According to HSE06-D3(BJ)//r2SCAN+rVV10 with a CCSD(T) cluster correction, the etch step (*CH2)SiF(CH3)2 + HF(g) + H2O(g) → *CH3 + H2O(g) + SiF2(CH3)2(g) (HF breaking the last Si-C back bond, with H2O as the proton's relay) on SiO2(101) surface in the α-cristobalite phase with a silanol number of 4.9 OH/nm² (single silanols) (1.63 nm² surface cell) (remark: r2SCAN+rVV10 missed its lab check on barriers) has an activation energy E_a with respect to the adsorbed reactant state of 2.21 eV, a ΔE_TS vs. isolated reactants of 1.05 eV and an activation energy of the reverse reaction starting from the adsorbed products of 3.15 eV.